DFT results

We ran r²SCAN on an Cl-decorated regular Si-Si bond near the Si(001)/nitrided SiO2 interface (d_int = 1.2 Å (in Si, from interface #1)) (remark: one site in one model; the defect moves or rebonds away from this site; not checked against measurements) and found that its energy released on binding a free Cl atom, with the defect in charge state 0 both before and after is 1.59 eV.
We ran r²SCAN on an O vacancy with added Cl near the interface of SiO2 on the polar faces of GaN (0.7 Å into the amorphous SiO2 from interface 1, the Ga face, (0001), of GaN against SiO2) (remark: one site in one model; not checked against measurements) and found that its energy released on binding a free Cl atom, with the defect in charge state +1 both before and after is 4.63 eV, its energy released on binding a free Cl atom, with the defect in charge state 0 both before and after is 3.24 eV, its binding energy of Cl in the p-type limit (EF at the GaN VBM, free-atom reference, positive if bound) is 3.26 eV and its energy released on binding a free Cl atom with the Fermi level in the middle of the GaN band gap is 4.43 eV.
We ran HISS on an O vacancy with added Cl near the interface of nitrided SiO2 on the polar faces of 4H-SiC (depth 0.9 Å in the nitrided amorphous SiO2 from interface 1 with the Si-face (0001) 4H-SiC) (remark: one site in one model; not checked against measurements) and found that its energy released on binding a free Cl atom, with the defect in charge state +1 both before and after is 4.72 eV, its energy released on binding a free Cl atom, with the defect in charge state 0 both before and after is 2.02 eV, its binding energy of Cl relative to the gas-phase atom (Fermi energy at the valence-band maximum of 4H-SiC, positive if favourable) is 3.91 eV, its E_bind(Cl) (isolated-atom reference, exothermic positive, EF at midgap of 4H-SiC) is 3.23 eV and its Cl removal energy referenced to the free atom at EF = Ev + Eg of 4H-SiC (positive if bound) is 2.03 eV.
We ran HISS on a •As≡Ga3 dangling bond with an added Cl, near the interface of HfO2 on GaAs(110) (interface 2: lower (110) face of GaAs abutting HfO2, 1.1 Å into GaAs) (remark: one site in one model; the site was built around H, so may be tight; a lower structure may be missing; the passivant doesn't stay bonded at the defect; the defect moves or rebonds away from this site; its depth differs with its charge; not checked against measurements) and found that its energy released on binding a free Cl atom, with the defect in charge state -1 both before and after is 2.80 eV, its binding energy of Cl in the p-type limit (EF at the GaAs VBM, free-atom reference, positive if bound) is 2.47 eV, its energy released on binding a free Cl atom with the Fermi level in the middle of the GaAs band gap is 2.93 eV and its E_bind(Cl) (isolated-atom reference, exothermic positive, EF = E_CBM of GaAs) is 3.74 eV.
When O vacancy with added Cl near the amorphous HfO2/amorphous SiO2 interface (d_int = 1.2 Å (in a-HfO2, from interface #1)) is calculated with r²SCAN (remark: one site in one model; includes a wider rearrangement of the stack; not checked against measurements), the energy released on binding a free Cl atom, with the defect in charge state +1 both before and after is 5.05 eV.
We ran r²SCAN on an O vacancy with added Cl near the interface of Al2O3 on Al0.25Ga0.75N(0001) (0.8 Å into the amorphous Al2O3 from interface 1, the Ga face, (0001), of Al0.25Ga0.75N against Al2O3) (remark: one site in one model; a nearby site is lower; a lower state of another sort isn't counted; a lower structure may be missing; not checked against measurements) and found that its binding energy of Cl in the p-type limit (EF at the Al0.25Ga0.75N VBM, free-atom reference, positive if bound) is 1.23 eV and its energy released on binding a free Cl atom with the Fermi level in the middle of the Al0.25Ga0.75N band gap is 2.68 eV.